low-density amorphous InGaZnO4 (5.53 g/cm³), Ga atom (neighbours O at 1.85, 1.86, 1.89 and 2.10 Å; nearest metal Ga at 2.86 Å; 1.85 Å from the defect) with the most spin in its sphere at an O vacancy (charge +1; the missing O was bonded to 1 In, 1 Ga and 2 Zn; nearest metals Ga at 1.8 Å, Zn at 2.0 Å, In at 2.3 Å, Zn at 2.6 Å and Ga at 3.5 Å)
functional: LAK on r²SCAN geometries
remark: a learned potential made the glass; this form is never the stable one in HSE06
s-channel spin population in the atom's projector augmented-wave sphere: 0.042 electrons
atomic p spin population (PAW sphere): 0.040 electrons
on-site d spin population (PAW sphere): 0.009 electrons